DFT results

[r2SCAN+U] KMgFeP2O8 in P21/c, no. 14: average Bader charge of K = 0.90 e, average Bader charge of Mg = 1.78 e, average Bader charge of Fe = 2.00 e, average Bader charge of P = 3.88 e, average Bader charge of O = -1.56 e
[r2SCAN] Al2AgPd in Fm-3m, no. 225: average Bader charge of Pd = -1.94 e, average Bader charge of Ag = -1.17 e, average Bader charge of Al = 1.56 e
[r2SCAN] Sn3Au3K in Pmmn, no. 59: average Bader charge of K = 0.77 e, average Bader charge of Au = -0.76 e, average Bader charge of Sn = 0.51 e
[r2SCAN+rVV10] C10H8O8Zn in C2/c, no. 15: average Bader charge of Zn = 1.39 e, average Bader charge of H = 0.39 e, average Bader charge of C = 0.53 e, average Bader charge of O = -1.23 e
[r2SCAN] Al2RhFe in I4/mmm, no. 139: average Bader charge of Fe = -0.82 e, average Bader charge of Rh = -2.93 e, average Bader charge of Al = 1.87 e
[r2SCAN+rVV10] Ra2SiSe2S2 in P21/m, no. 11: average Bader charge of Ra = 1.53 e, average Bader charge of Si = 2.47 e, average Bader charge of Se = -1.33 e, average Bader charge of S = -1.43 e
[r2SCAN] Dy3S2Cl5 in Pnma, no. 62: average Bader charge of Dy = 2.08 e, average Bader charge of S = -1.25 e, average Bader charge of Cl = -0.75 e
[r2SCAN] Ca2Fe2As2N in C2/m: average Bader charge of Ca = 1.45 e, average Bader charge of Fe = 0.67 e, average Bader charge of As = -1.31 e, average Bader charge of N = -1.62 e
[r2SCAN] RhGdSi in Pnma, no. 62: average Bader charge of Gd = 1.49 e, average Bader charge of Rh = -1.18 e, average Bader charge of Si = -0.31 e
[r2SCAN] Yb2O2S in P-3m1, no. 164: average Bader charge of Yb = 2.07 e, average Bader charge of O = -1.39 e, average Bader charge of S = -1.36 e
[r2SCAN] Cu6TaZr2 in P6/mmm, no. 191: average Bader charge of Zr = 1.25 e, average Bader charge of Ta = 0.95 e, average Bader charge of Cu = -0.57 e
[r2SCAN] Zn3CrTi4 in P4/mmm, no. 123: average Bader charge of Ti = 1.08 e, average Bader charge of Cr = -1.05 e, average Bader charge of Zn = -1.09 e
[r2SCAN] FeTaP2 in Pnma, no. 62: average Bader charge of Ta = 1.48 e, average Bader charge of Fe = 0.41 e, average Bader charge of P = -0.95 e
[r2SCAN] Ru2Ge3 in P-4c2: average Bader charge of Ru = -0.38 e, average Bader charge of Ge = 0.26 e
[r2SCAN] WVP2 in P-3m1, no. 164: average Bader charge of V = 1.16 e, average Bader charge of W = 0.98 e, average Bader charge of P = -1.07 e
[r2SCAN+rVV10] HgAgSeCl in Pbam, no. 55: average Bader charge of Ag = 0.44 e, average Bader charge of Hg = 0.54 e, average Bader charge of Se = -0.33 e, average Bader charge of Cl = -0.65 e